formula, symmetry, system, functional, remark, result
Al2SbAs, P-4m2, "Bi on Sb's site, an ordered alloy, in the growth that favours it most, with chemical potentials relative to the elements of 0 eV for Bi and -0.48 eV for Sb", r2SCAN+rVV10 with HSE06 band edges, not checked against measurements, formation energy at the VBM for charge state 0 0.17 eV; formation energy with the Fermi level at midgap 0.17 eV
polar orthorhombic (Pca21) HfO2 with In on 6.25% of the cation sites and compensating vacancies on 1.56% of the O sites, -, "(001) film at -2% biaxial strain, one quasi-random Hf30In2O63 cell, uniform polarization reversal through the tetragonal structure", DFT (r2SCAN), not checked against measurements, "polarisation switching barrier 65.3 meV per formula unit; energy of the switched state referenced to the as-built state, dopants staying on the same sites -3.5 meV per formula unit; spontaneous polarization P_s (half the switched charge along c) 54.3 μC/cm2"
amorphous In-Zn oxide (In:Zn = 1:5), -, "O atom (of a hydroxyl; neighbours Zn at 1.99 Å (which has 5 O), Zn at 2.03 Å (4 O), Zn at 2.15 Å (5 O); H at 0.967 Å; 0.97 Å from the defect) at interstitial H (charge +1; as a hydroxyl; nearest metals Zn at 2.2 Å, Zn at 2.3 Å, Zn at 2.5 Å, Zn at 2.8 Å and Zn at 2.9 Å)", LAK ΔSCF on r2SCAN geometries, "a learned potential made the glass; without the cell's charged background, about 0.2 eV higher per unit of positive charge", O 1s core-level shift (CLS) from the mean O binding energy in the pristine film 1.81 eV
Al diffusion along the Σ17 (530)[001] symmetric tilt grain boundary in bcc Mo, -, -, DFT-PBEsol, the same calculation in r2SCAN missed its lab check, substitutional Al energy relative to the most stable Al site there 0.00 eV; energy of the Al–vacancy complex on Mo sites above the most stable Al configuration there 1.34 eV; relative stability of the Al interstitial/interstitialcy (energy above the lowest-energy Al state there) 1.14 eV
a-InGaZnO₄, -, "O atom (neighbours Ga at 1.81 Å (which has 4 O), In at 2.17 Å (5 O), In at 2.21 Å (6 O); 3.6 Å from the defect) at an O vacancy with one H 4.1 Å away (charge 0; as H on metal; the missing O was bonded to 2 In, 1 Ga and 1 Zn; the metals nearest to the vacant site are In at 1.9 Å, In at 2.1 Å, Zn at 2.2 Å, Ga at 3.3 Å and Ga at 3.4 Å)", HSE06 on r2SCAN geometries, not checked against measurements; a learned potential made the glass; it may ionize in a larger cell; this form is never the stable one in HSE06, ¹⁷O a_iso -63.2 MHz; ¹⁷O HFC tensor principal value of least magnitude -51.8 MHz; intermediate-magnitude principal value of the ¹⁷O hyperfine tensor -51.9 MHz; largest-magnitude ¹⁷O A-tensor principal component -85.8 MHz
dissociation of adsorbed Ru(acac)2(CO)₂ into Ru(acac)(CO)₂* and acac* on ruthenium(0001) bearing a NH precoverage of 5.7 nm⁻², -, "1.59 nm² cell, acac: acetylacetonate", RPBE//rev-vdW-DF2, "DFT didn't follow the whole path; the reactant is unbound in this method, so this means little", "intrinsic activation energy of the surface step, from the adsorbed reactant 0.72 eV"
isolated Mg atom dissolved in borosilicate glass (B/Si = 4/15), -, "energetically preferred site of each cell, arithmetic mean over cells", DFT (r2SCAN), not checked against measurements; the glass is a bond-switching model, (0/2+) thermodynamic transition level above the valence band edge 3.50 eV
AlH(CH₃)₂F* → AlH(CH₃)F* + CH₃* on Al/Ru-terminated RuAl(110), -, -, rev-vdW-DF2, -, "aluminum-carbon distance in the activated complex (bond being broken) 2.12 Å; ν_imag of the transition state (magnitude, slab frozen) 41 cm-1; q_ads(TS), net Bader charge -0.48 e; zero-point energy contribution to the forward activation barrier -0.07 eV"
HfO2, Pca21, "Al on Hf's site next to Sc on Hf's site, charge -1, spin 1/2, about C1 symmetry, nucleus: Sc with 7 O at 2.04 to 2.57 Å, part of the defect, 2.57 Å from the atom with the most spin", DD-PBE0 on HSE06 geometries, transition-metal guests' couplings missed their lab check; this charge is never the stable one; the electron may be partly the host's own, a_iso(⁴⁵Sc) -4.72 MHz; anisotropic hyperfine constant b of ⁴⁵Sc (A∥ = a + 2b) 1.26 MHz
adsorbate-free Si(100) with buckled Si-Si dimers in a p(2×2) arrangement, -, "N atom (bonded to 2 C and Ta, and to Si of the surface; one of 2 alike) of intact adsorbed Ta(NtBu)(NEt2)3, 0.42 nm⁻² coverage", PBEsol ΔSCF on r2SCAN+rVV10 geometries, "not checked against measurements; at best metastable, as a reacted form is lower", core-level nitrogen 1s binding-energy shift relative to N bonded to 2 C and Ta in gaseous Ta(NtBu)(NEt2)3 1.19 eV
monoclinic ZrO2, P21/c, "Ti on Zr's site, net spin 0 μB at charge 0 and 1 μB at charge -1", DD-r2SCAN, "such barriers missed their lab check, and real ones can be far lower", "electron capture barrier E_b (classical, CCD, initial charge state q = 0) 0.20 eV; E_b (Marcus), electron capture, q = 0 0.21 eV"
an extra Ga atom in amorphous W36Si14N50, -, "relaxed from the largest voids, mean over sites", DFT (r2SCAN), not checked against measurements; a learned potential made the glass; the glass settled further at some sites, dissolution energy relative to bulk Ga 0.59 eV
Zr diffusion along the coincidence interface of Cu(001) with TiN(001), -, "13:9 supercell match, relative rotation 33.7°, with the strain (1.5% and 1.5%) applied to TiN", DFT-PBEsol, the same calculation in r2SCAN missed its lab check; an idealized interface, "diffusion activation energy along [110], including any defect formation 1.87 eV; diffusion activation energy along [1̄10], including any defect formation 1.87 eV"
cleavage of H₂O* into OH* and H* on the Al/Cu-terminated (101) surface of θ-phase CuAl₂, -, -, harmonic transition-state theory on rev-vdW-DF2, this method missed its lab check on barriers, "200 °C forward rate constant, log10(k/s⁻¹) 10.1; 300 °C forward rate constant, log10(k/s⁻¹) 10.5; 400 °C forward rate constant, log10(k/s⁻¹) 10.9; log10 of the reverse rate constant in s⁻¹ at 300 °C, per site at unit coverages 2.3; log10 of the reactive sticking probability at 300 °C -0.6"
"first TS of the aqueous ScCl₂(H₂O)-NHSc(OH)₂(H₂O) + H₃PO₄ reaction (Sc-N bond breaking, cluster model of ScN)", -, "3 further explicit waters, etchant at 1 mol/L, a path on which the metal first binds the new group; at this point: Sc-O forms", B3LYP-D4/C-PCM, -, "internuclear distance of the scissile Sc–N bond to the leaving group 2.157 Å; magnitude of the imaginary wavenumber 68 cm-1; length of the partially formed Sc-O bond 3.357 Å; ∠(forming bond, bond to LG) 72 deg"
CoCp2 adsorbed on bare Rh(111), -, "intact molecule, surface coverage 1.01 nm^-2", r2SCAN+rVV10, "this method missed its lab check; partly dissociated, with a bond stretched by over 18%", adsorption energy (negative if bound) -3.39 eV
extra Y atom in organosilicate glass (SiCOH) with one methyl group to each Si, -, "charge state 0, averaged over the lowest-energy site in each cell", PBEsol on r2SCAN geometries, not checked against measurements; the glass is a bond-switching model, dissolution energy relative to bulk Y 1.09 eV; solution energy relative to a free yttrium atom -3.52 eV
SiO₂, -, "primary O recoil, low-quartz structure, struck atom bound to 2 Si, 0 K box of 180 atoms, launched with 35.7 eV of kinetic energy ca. 3° off the [101̄0] direction and 28° off a direct hit on a bonded atom, Si lying 1.4 Å ahead at a lateral offset of 0.8 Å, one simulation", r2SCAN molecular dynamics, -, "PE at 313.4 fs, referenced to the perfect lattice 12.81 eV"
ZrHfO₄, Cmmm, W interstitial defect (Wᵢ), DD-RSH-CAM, "a lower state may be missing; spin-orbit coupling matters here, and is left out; less sure for a partly filled d or f shell; the carriers may be the host's own; a charge may not be stable; this method missed its lab check", (4-/2-) thermodynamic transition level below the conduction band edge 0.71 eV
"bare (010) surface of NiSi (space group Pnma, b < a and b < c)", -, "F atom (in F2S; bonded to S; F-S 1.62 Å) of reacted SF4 (split into F2S (on Ni) and 2 × F (on Si)), 0.89 nm⁻² coverage", r2SCAN+rVV10, "the thin slab distorts; the surface is metastable, as it has a lower form; other products may be lower", z coordinate relative to the highest non-hydrogen atom of the slab without adsorbate 2.7 Å
4H-SiC, P6₃mc, "F dopant on a C site adjacent to a vanadium dopant on a Si site, most stable configuration of each charge state", hybrid DFT (HSE06), not checked against measurements, "formation enthalpy change ΔH_f of the defect (q = +2, E_F = E_VBM) at -1.5% hydrostatic volumetric strain 175 meV; formation enthalpy change ΔH_f of the defect (q = +2, E_F = E_VBM) at +1.5% hydrostatic volumetric strain -178 meV; strain-induced shift in formation energy under -2% in-plane biaxial strain on (001), q = +2, E_F = E_VBM 583 meV; strain-induced shift in formation energy under +2% in-plane biaxial strain on (001), q = +2, E_F = E_VBM -313 meV; ΔE_form (-1% strain, uniaxial stress ∥ [100], q = +2, E_F at VBM, most stable orientation) 211 meV; ΔE_form (+1% strain, uniaxial stress ∥ [100], q = +2, E_F at VBM, most stable orientation) -27 meV"
"Ir(111), with a quarter layer of O in fcc hollows (2×2)", -, "Mo atom (bonded to 5 Cl, and to O of the surface) of intact adsorbed MoCl5, coverage 0.98 per nm²", r2SCAN+rVV10, "may be in another magnetic state; at best metastable, as a reacted form is lower; a bond of the surface opens", Mo-Cl bond length (min) 2.26 Å; maximum bond distance r_max(Mo–Cl) 2.62 Å; adsorbate–surface Mo–O bond length 1.76 Å; z coordinate relative to the highest non-hydrogen atom of the slab without adsorbate 2.3 Å
"Al(CH₃)₃(ads) → Al(CH₃)₂(ads) + CH₃(ads) on Al₃Ta(110) (Al termination, Al precoverage 17.2 nm⁻²)", -, A = 1.4 nm², optB88-vdW//rev-vdW-DF2, this method puts whole depositions too far uphill; the surface itself rearranges, "energy change of the surface reaction, each species adsorbed on its own -0.05 eV"
amorphous Ga-Zn oxide (Ga:Zn = 5:1), -, "H atom (neighbours Ga at 1.62 Å (which has 3 O), Zn at 1.79 Å (3 O); nearest O at 2.58 and 2.61 Å) at an O vacancy with one H 2.2 Å away (charge 0; as H on metal; the missing O was bonded to 2 Ga and 1 Zn; the metals nearest to the vacant site are Ga at 1.8 Å, Ga at 2.0 Å, Zn at 2.4 Å, Ga at 3.1 Å and Ga at 3.1 Å)", LAK on r2SCAN geometries, a learned potential made the glass; this form is never the stable one in HSE06, s-like net spin within the atom's PAW radius 0.002 electrons